Simulation summary

LiAuCm4O8 in Cmmm by r2SCAN => mean Bader basin volume (Li) 3.4 Å³, mean Bader basin volume (Au) 17.2 Å³, mean Bader basin volume (Cm) 16.9 Å³, mean Bader basin volume (O) 13.0 Å³
Ag2CeLaO2Se2 in P4mm by r2SCAN => mean Bader basin volume (Ag) 19.1 Å³, mean Bader basin volume (La) 19.7 Å³, mean Bader basin volume (Ce) 19.2 Å³, mean Bader basin volume (O) 13.1 Å³, mean Bader basin volume (Se) 27.8 Å³
rubidium barium indium bromide (RbBaInBr6) in P-31c by r²SCAN+rVV10 => mean Bader basin volume (Rb) 29.4 Å³, mean Bader basin volume (Ba) 29.4 Å³, mean Bader basin volume (In) 15.1 Å³, mean Bader basin volume (Br) 43.4 Å³
intermetallic Ni9Cu2Zn in P4/mmm by r2SCAN => mean Bader basin volume (Ni) 10.9 Å³, mean Bader basin volume (Cu) 10.5 Å³, mean Bader basin volume (Zn) 10.3 Å³
calcium zinc gallium germanide (Ca2Zn3GaGe4) in P-4m2 by r2SCAN => mean Bader basin volume (Ca) 14.8 Å³, mean Bader basin volume (Zn) 16.7 Å³, mean Bader basin volume (Ga) 18.7 Å³, mean Bader basin volume (Ge) 24.5 Å³
Zr3NbRh2 in P4/mmm by r2SCAN => mean Bader basin volume (Zr) 14.8 Å³, mean Bader basin volume (Nb) 22.1 Å³, mean Bader basin volume (Rh) 22.3 Å³
intermetallic Li3TbBi2 in P-3m1 by r2SCAN => mean Bader basin volume (Li) 3.9 Å³, mean Bader basin volume (Tb) 20.1 Å³, mean Bader basin volume (Bi) 52.2 Å³
bismuth chromium oxide (BiCrO4) in Cmmm by r²SCAN+U => mean Bader basin volume (Bi) 12.4 Å³, mean Bader basin volume (Cr) 8.0 Å³, mean Bader basin volume (O) 12.5 Å³
K3Er3ZrS8 in R-3m by r²SCAN+rVV10 => mean Bader basin volume (K) 21.1 Å³, mean Bader basin volume (Er) 14.7 Å³, mean Bader basin volume (Zr) 12.6 Å³, mean Bader basin volume (S) 32.4 Å³
intermetallic ScPt6Al in P4/mmm by r2SCAN => mean Bader basin volume (Sc) 9.0 Å³, mean Bader basin volume (Pt) 17.9 Å³, mean Bader basin volume (Al) 5.3 Å³
intermetallic Ni2AuAl in Pmmn by r2SCAN => mean Bader basin volume (Ni) 12.6 Å³, mean Bader basin volume (Au) 20.0 Å³, mean Bader basin volume (Al) 6.0 Å³
barium nickel phosphide (BaNi3P3) in Pm-3n by r2SCAN => mean Bader basin volume (Ba) 24.1 Å³, mean Bader basin volume (Ni) 13.3 Å³, mean Bader basin volume (P) 19.1 Å³
intermetallic CaCo2Ga in R-3m by r2SCAN => mean Bader basin volume (Ca) 15.8 Å³, mean Bader basin volume (Co) 19.3 Å³, mean Bader basin volume (Ga) 20.9 Å³
rubidium europium fluoride (RbEu4F10) in I4/mmm by r2SCAN => mean Bader basin volume (Rb) 24.6 Å³, mean Bader basin volume (Eu) 17.4 Å³, mean Bader basin volume (F) 15.4 Å³
MgIrAuZn in Pmmm by r2SCAN => mean Bader basin volume (Mg) 5.0 Å³, mean Bader basin volume (Ir) 22.0 Å³, mean Bader basin volume (Au) 21.3 Å³, mean Bader basin volume (Zn) 11.7 Å³
intermetallic La2IrPd3In2 in P3m1 by r2SCAN => mean Bader basin volume (La) 21.7 Å³, mean Bader basin volume (Ir) 25.1 Å³, mean Bader basin volume (Pd) 21.9 Å³, mean Bader basin volume (In) 20.6 Å³
magnesium indium sulfide (MgIn4S7) in P-3m1 by r²SCAN+rVV10 => mean Bader basin volume (Mg) 5.9 Å³, mean Bader basin volume (In) 15.4 Å³, mean Bader basin volume (S) 27.5 Å³
intermetallic ZrV2Ga4 in I4/mmm by r2SCAN => mean Bader basin volume (Zr) 15.2 Å³, mean Bader basin volume (V) 11.9 Å³, mean Bader basin volume (Ga) 17.4 Å³
RbCeCdTe3 in Cmcm by r²SCAN+rVV10 => mean Bader basin volume (Rb) 29.7 Å³, mean Bader basin volume (Ce) 22.6 Å³, mean Bader basin volume (Cd) 22.8 Å³, mean Bader basin volume (Te) 48.8 Å³
calcium copper silicide (Ca2Cu3Si) in P63/mmc by r2SCAN => mean Bader basin volume (Ca) 13.3 Å³, mean Bader basin volume (Cu) 18.0 Å³, mean Bader basin volume (Si) 21.5 Å³
CrNi7 in Fm-3m by r2SCAN => mean Bader basin volume (Cr) 9.6 Å³, mean Bader basin volume (Ni) 11.0 Å³
thorium zirconium fluoride (ThZrF8) in P21/c by r2SCAN => mean Bader basin volume (Th) 16.1 Å³, mean Bader basin volume (Zr) 9.7 Å³, mean Bader basin volume (F) 14.3 Å³
strontium manganese ruthenium germanide (SrMnRuGe2) in I-4m2 by r2SCAN => mean Bader basin volume (Sr) 18.0 Å³, mean Bader basin volume (Mn) 13.6 Å³, mean Bader basin volume (Ru) 21.0 Å³, mean Bader basin volume (Ge) 21.9 Å³
face-centered cubic Pb by r2SCAN => mean Bader basin volume (Pb) 31.2 Å³
Y2ScP3 in P-3m1 by r2SCAN => mean Bader basin volume (Y) 14.8 Å³, mean Bader basin volume (Sc) 10.9 Å³, mean Bader basin volume (P) 29.6 Å³
niobium carbide (Nb3C2) in R-3c by r2SCAN => mean Bader basin volume (Nb) 14.0 Å³, mean Bader basin volume (C) 11.5 Å³
magnesium manganese selenide (MgMn5Se6) in C2/m by r2SCAN => mean Bader basin volume (Mg) 6.1 Å³, mean Bader basin volume (Mn) 12.4 Å³, mean Bader basin volume (Se) 28.8 Å³
intermetallic NbAu4Zn3 in P4/mmm by r2SCAN => mean Bader basin volume (Nb) 14.6 Å³, mean Bader basin volume (Au) 19.9 Å³, mean Bader basin volume (Zn) 11.5 Å³
teepleite (Na2BO4H4Cl) by r2SCAN => mean Bader basin volume (Na) 8.7 Å³, mean Bader basin volume (H) 2.3 Å³, mean Bader basin volume (B) 1.2 Å³, mean Bader basin volume (O) 16.6 Å³, mean Bader basin volume (Cl) 31.0 Å³
silver manganese iodide (AgMn5I12) in C2/m by r²SCAN+U+rVV10 => mean Bader basin volume (Ag) 19.4 Å³, mean Bader basin volume (Mn) 13.4 Å³, mean Bader basin volume (I) 43.4 Å³
scandium rhodium boride (Sc3Rh5B2) in P4/mbm by r2SCAN => mean Bader basin volume (Sc) 10.0 Å³, mean Bader basin volume (Rh) 18.6 Å³, mean Bader basin volume (B) 7.6 Å³
intermetallic Zr4TiIn3 in I4/mmm by r2SCAN => mean Bader basin volume (Zr) 19.2 Å³, mean Bader basin volume (Ti) 16.5 Å³, mean Bader basin volume (In) 26.6 Å³